First-principles data

Sb2 V1 [I4/mcm]
functional: HSE06
heat of formation: -0.15 eV per atom

Ga3P3Te4Se2 [P-1]
functional: PET-OMAD-S (machine-learned potential)
lowest zone-center optical phonon frequency (negative if imaginary): -81.41 1/cm

Cd1 Hg2 S5 Se1 Zn3 [Cm]
functional: r2SCAN-L
hole effective mass (harmonic mean over directions): 0.277 mₑ

ordered Cs0.5K0.5CdAs0.25P0.75 [Cm], under an applied pressure of 1 GPa
functional: HSE06
longest Cd bond length in the first coordination shell: 2.607 Å
volume change: -3.515 %